Simulation summary

Task: estimate the r2SCAN meta-GGA result for Nb₄Mo₅ (space group I4/mmm).
Answer: lattice constant a 9.649 Å, lattice constant c 3.210 Å, density 9.461 g/cm³, mean distance to the nearest neighbour 2.750 Å and mean distance from Nb to its 14 nearest neighbours 2.985 Å

Q: What does r2SCAN meta-GGA give for tin substituting for gallium (12-fold site) in IrGa₂ (space group P6̄2m) (1 in 18)?
A: The lattice constant a is 7.042 Å, the lattice constant c is 3.202 Å, the mean distance from the doped site to its 12 nearest neighbours is 2.902 Å and the change in volume per atom is 3.059 %.